DFT results

Crystal  Space group  System  Method  Remark  Result
Al₂AsN  Cm  -  PBEsol  doubtful  m_h* (harmonic average over directions) 0.586 m0
MgZr₄Cu  P4/mmm  -  MACE-MPA-0 (machine-learned potential)  -  lowest q = 0 optical phonon frequency ν_opt (minus sign if imaginary) 67.40 cm^-1
Fe2Co3Ni2  R3m  (11-20) surface, 4.9 Å film  PET-OMat-S (machine-learned potential)  -  surface energy γ 2.40 J/m^2
LiBeN  P21/c  -  HSE06  -  minimum atomic pair distance r_min 1.615 Å
Sr2FeAuO6  R-3  (11-20) surface, 5.6 Å film  r2SCAN  not the ground state  average nearest-neighbor distance 1.943 Å; film thickness measured between the outermost atomic centers 5.013 Å; minimum atomic pair distance r_min 1.704 Å
SrZn₂Sn₂  P2₁/m  (1 0 0) slab, 14.0 Å thick  PBEsol  doubtful  density of states within about 0.2 eV of the Fermi energy 0.282 states/eV per atom
Mg₂Rh₅B₂Ge  P4/mbm  aluminum dopant on a germanium site, on 1 of 4 sublattice sites  r2SCAN+SOC  -  substitution energy E_sub -0.94 eV
Sr₆S₅Se  C2/m  barium dopant on a strontium site (site 1 of 2), on 1 of 24 sublattice sites  r2SCAN  -  substitution energy E_sub 0.22 eV